DFT results

1. PdNi₂Sn₄ (R3̄m), (0001) surface plane, 8.9 Å slab: HISS density of states within about 0.2 eV of the Fermi level 0.412 states/eV per atom
2. ScIrGa2 (Cmcm), (110) surface, 3.8 Å film: DFT-PBEsol (remark: doubtful) density of states within about 0.2 eV of the Fermi level 0.490 states/eV per atom
3. Ta₂RuSi₂ (C2/m), (001) surface plane, 7.9 Å slab: DFT-r2SCAN density of states within about 0.2 eV of the Fermi level 0.821 states/eV per atom
4. RhCo₂Ni₂Al₅ (P4/mmm), (101) surface plane, 11.2 Å slab: DFT-PBEsol density of states within about 0.2 eV of the Fermi level 0.562 states/eV per atom, spin polarisation near the Fermi level -10.09 %, largest spin moment on one atom 1.194 μB
5. IrCoGe4 (P4/mmm): DFT-PBEsol density of states within about 0.2 eV of the Fermi level 0.406 states/eV per atom, shear modulus (Hill average) 36.16 GPa, Young's modulus (Hill average) 100.2 GPa, elastic constant C11 192.0 GPa, elastic constant C12 106.0 GPa, elastic constant C13 132.8 GPa
6. Zr₄WZn₃ (P4/mmm), (110) surface plane, 11.8 Å slab: HSEsol density of states within about 0.2 eV of the Fermi level 0.613 states/eV per atom
7. Hf₂ZrNi (P4/mmm), (110) surface plane, 4.5 Å slab: DFT-r2SCAN density of states within about 0.2 eV of the Fermi level 0.998 states/eV per atom
8. Pd₃Ni (I4/mmm), (100) surface plane, 3.8 Å slab: HSE03 (remark: doubtful: the cells may be in different spin or electronic states, so their differences needn't come from the stated change) density of states within about 0.2 eV of the Fermi level 0.292 states/eV per atom, spin polarisation near the Fermi level 2.86 %, largest spin moment on one atom 1.584 μB